Calculated properties

Calculations on the silver bismuth sulfide Ag3BiS4 (#12) (in the unit cell of Ag3BiSe4) with DFT-PBEsol yield a density of states N(E) averaged over approximately E_F ± 0.2 eV of 0.377 states/eV per atom.
Calculations on GaAlNP (Cc) with PET-OMat-S (machine-learned potential) yield a min. optical phonon freq. at Γ (imag. as negative) of 141.3 cm⁻¹.
With DFT-PBEsol, we obtain for intermetallic PdAuPtSn2 (#156) a formation enthalpy of -0.4 eV per atom.
Calculations on Zn4SnSiO8 (#82) with DFT-PBEsol yield an electron effective mass m* of 0.26 mₑ.
Measurements on unstrained InN (wurtzite, P63mc) find a hole mobility of 30 cm²/(V s) (300 K). With PBEsol on HSE06 bands with spin–orbit coupling, we obtain for zinc-blende indium nitride (uniaxial strain ∥ [111]: +1.2%) (remark: doubtful) a μ_p at room temperature (isotropic average) of 111.4 cm² V⁻¹ s⁻¹, a μ_h along the stress axis at room temperature of 58.71 cm² V⁻¹ s⁻¹ and a 300 K mobility of holes averaged over directions perpendicular to the stress of 137.8 cm² V⁻¹ s⁻¹.
With DFT-PBEsol, we obtain for Ga3AlSbAs3 (Pm) a formation enthalpy of -0.3 eV per atom.
Calculations on Cu2HgSiSTeSe2 (#8) with r2SCAN+D3(BJ) (remark: doubtful: it includes the strain energy of another functional's geometry) yield a formation enthalpy of -0.3 eV per atom.
With PBEsol+SOC, we obtain for intermetallic CaZrCo2 (#123) (in the unit cell of CaZrIr2) a total magnetic moment per atom of 0.1 μB per atom.